First-principles data

## ordered HgS₀.₂₅Se₀.₅Te₀.₂₅ in I-42m, #121, neutral hydrogen interstitial (Hᵢ), 32-atom cell, μi = μi(pure element)
HSE06 hybrid DFT results
remark: doubtful: it includes the strain energy of another functional's geometry
formation energy: 0.81 eV

## GaAl₃N₃Sb, neutral missing antimony atom (V(Sb)) in a sheet, 32-atom cell, μi = μi(pure element)
TM results
remark: doubtful: it includes the strain energy of another functional's geometry
formation energy: 0.59 eV

## ordered Hf₀.₆Ti₀.₄S₀.₈Se₁.₂, neutral hafnium on the titanium site (Hf(Ti)) (next to 4 S and 2 Se) in a sheet, 30-atom cell, μi = μi(pure element)
r2SCAN+SOC results
remark: doubtful: it includes the strain energy of another functional's geometry
formation energy: -0.90 eV

## ordered Cd₀.₅Hg₀.₅Se₀.₇₅Te₀.₂₅ in P3m1, #156, neutral mercury on the cadmium site (Hg(Cd)) (next to 1 Se and 3 Te), 32-atom cell, μi = μi(pure element)
DFT (PBEsol) results
formation energy: 0.55 eV

## Ba4RhO6 in I4/mmm, neutral O vacancy (next to 6 Ba), 33-atom cell, from the pure elements
r2SCAN meta-GGA results
formation energy: 4.04 eV

## V3Rh5 in Amm2, neutral V-on-Rh antisite (site 3 of 3), 32-atom cell, Rh-rich
optB88-vdW results
remark: doubtful: it includes the strain energy of another functional's geometry
formation energy: 1.83 eV

## osmium tetrachloride (OsCl₄) in Cmmm, #65, neutral missing chlorine atom (V(Cl)) (2-fold site), osmium-rich, 30 atoms/cell
PET-OMat-S+D3(BJ) (machine-learned potential) results
remark: doubtful
formation energy: 2.09 eV

## VW₃ in Fm-3m, #225, neutral missing tungsten atom (Va(W)) (next to 8 W), tungsten-rich, 32 atoms/cell
PET-MAD-S 1.6 (machine-learned potential) results
formation energy: 4.18 eV

## TaWMo5 in I4mm, neutral Mo vacancy (site 4 of 5), 35-atom cell, from the pure elements
r2SCAN+SOC results
remark: doubtful: it includes the strain energy of another functional's geometry
formation energy: 3.94 eV

## CaMgCu in P31m, #157, neutral missing copper atom (V(Cu)) (next to 6 Ca and 3 Mg), 27-atom cell, μi = μi(pure element)
DFT-LDA results
remark: doubtful: it includes the strain energy of another functional's geometry
formation energy: 0.32 eV

## BaCa₂LaNi in P4/mmm, #123, neutral lanthanum on the barium site (La(Ba)), 30-atom cell, μi = μi(pure element)
r2SCAN+SOC results
formation energy: 0.31 eV

## MoNi₇ in P-6m2, #187, neutral missing nickel atom (V(Ni)) (site 1 of 3), molybdenum-rich, 24 atoms/cell
HSE06 hybrid DFT results
remark: doubtful: it includes the strain energy of another functional's geometry
formation energy: 1.30 eV

## Hf₆FeGe₂ in P31m, #157, neutral iron on the germanium site (Fe(Ge)), 27-atom cell, μi = μi(pure element)
r2SCAN meta-GGA results
formation energy: 2.71 eV

## Zr₂TaSnSe₈, neutral tin on the selenium site (Sn(Se)) (site 7 of 8) in a sheet, 36-atom cell, μi = μi(pure element)
DFT (PBEsol) results
formation energy: 0.98 eV

## InGaAl₄As₆ in Cm, #8, neutral missing arsenic atom (V(As)) (site 2 of 6), 36-atom cell, μi = μi(pure element)
DFT-LDA results
remark: doubtful: it includes the strain energy of another functional's geometry
formation energy: 3.50 eV

## Mg2RhGa in P63/mmc, neutral Rh interstitial, 32-atom cell, from the pure elements
MACE-MPA-0 (machine-learned potential) results
formation energy: -1.08 eV

## Mg₃Y₃PtSi₂ in P-62m, #189, neutral yttrium on the magnesium site (Y(Mg)), 27-atom cell, μi = μi(pure element)
rev-vdW-DF2 results
remark: doubtful: it includes the strain energy of another functional's geometry
formation energy: 0.27 eV

## Rb2ScInCl6 in R-3, neutral H interstitial, 30-atom cell, from the pure elements
HSE06 hybrid DFT results
formation energy: 1.69 eV

## ordered In₀.₆₂₅Ga₀.₃₇₅Se₀.₈₇₅S₀.₁₂₅ in P1, #1, neutral selenium self-interstitial (Seᵢ), 32-atom cell, μi = μi(pure element)
HSE06+D3(BJ) results
remark: doubtful: it includes the strain energy of another functional's geometry
formation energy: 1.78 eV

## ordered MgIn₀.₅Al₁.₅O₄ in C2/m, #12, neutral missing aluminum atom (V(Al)) (6-fold site), 28-atom cell, μi = μi(pure element)
LAK results
remark: doubtful: it includes the strain energy of another functional's geometry
formation energy: 12.15 eV

## LaAg₃Zn₂ in P6/mmm, #191, neutral missing silver atom (V(Ag)), 36-atom cell, μi = μi(pure element)
optPBE-vdW results
remark: doubtful: it includes the strain energy of another functional's geometry
formation energy: 0.73 eV

## HfZr₂N₃ in P-6m2, #187, neutral missing nitrogen atom (V(N)) (site 3 of 3), 48-atom cell, μi = μi(pure element)
r2SCAN meta-GGA results
formation energy: 3.71 eV

## Pb₆SnS₃Se₄ in P1, #1, neutral missing lead atom (V(Pb)) (site 2 of 6), 28-atom cell, μi = μi(pure element)
DFT (PBEsol) results
formation energy: 1.57 eV

## PtNiCu2Al6 in P3m1, neutral Al vacancy (site 3 of 6), 30-atom cell, from the pure elements
vdW-DF2 results
remark: doubtful: it includes the strain energy of another functional's geometry
formation energy: 0.78 eV

## ZrIr2Cu in P4/mmm, neutral C interstitial, 32-atom cell, from the pure elements
rev-vdW-DF2 results
remark: doubtful: it includes the strain energy of another functional's geometry
formation energy: 0.27 eV

## ordered InAs₀.₅Sb₀.₅ in Pmc2₁, #26, neutral missing antimony atom (V(Sb)), 32-atom cell, μi = μi(pure element)
TM results
remark: doubtful: it includes the strain energy of another functional's geometry
formation energy: 2.21 eV

## Sr2Ti2O5 in P4/mmm, neutral O vacancy (site 1 of 2), 36-atom cell, from the pure elements
HSE06 hybrid DFT results
remark: doubtful: it includes the strain energy of another functional's geometry
formation energy: 5.04 eV

## Ca₂Zn₄AlGe₃ in P-4m2, #115, neutral aluminum self-interstitial (Alᵢ), 40-atom cell, μi = μi(pure element)
PET-MAD-S 1.6 (machine-learned potential) results
remark: doubtful: a label or description may not fit the structure that was computed
formation energy: 2.45 eV

## Nb4GaTe6Se2 in Imm2, neutral Nb-on-Te antisite (site 2 of 3), 26-atom cell, from the pure elements
optB88-vdW results
remark: doubtful: it includes the strain energy of another functional's geometry
formation energy: 2.95 eV

## Y₃Te₂S₂ in P-1, #2, neutral missing yttrium atom (V(Y)) (next to 3 S and 3 Te), 35-atom cell, μi = μi(pure element)
DFT (PBEsol) results
remark: doubtful: it relaxed to a cell whose proportions differ from the given one's by over 8%
formation energy: 3.53 eV

## B₆As₅Sb in Pm, #6, neutral missing arsenic atom (V(As)) (site 4 of 5), 48-atom cell, μi = μi(pure element)
DFT-LDA results
remark: doubtful: it includes the strain energy of another functional's geometry
formation energy: 5.99 eV

## Ba₂Pd₄Zn₃Ga in P-4m2, #115, neutral missing zinc atom (V(Zn)) (4-fold site), 30-atom cell, μi = μi(pure element)
DFT (PBEsol) results
formation energy: 1.11 eV